First-principles data

Task: estimate the HSE06 result for the Mn interstitial in 2H-tungsten diselenide.
Answer: nearest-neighbor Mn-Se distance (charge state +2) 2.58 angstrom and nearest-neighbor Mn-Se distance (charge state +1) 2.58 angstrom

Task: estimate the HSE06 result for Mo-site Mn in free-standing 2H-MoSe2 single layer (remark: such sites, shapes and spins missed their lab check).
Answer: Mn–Se bond length to the nearest neighbor (q = +1) 2.48 angstrom, Bader charge on Mn (q = +1) 0.96 e, Mn–Se bond length to the nearest neighbor (q = 0) 2.45 angstrom, Bader charge on Mn (q = 0) 0.98 e, Mn–Se bond length to the nearest neighbor (q = -1) 2.45 angstrom and Bader charge on Mn (q = -1) 1.01 e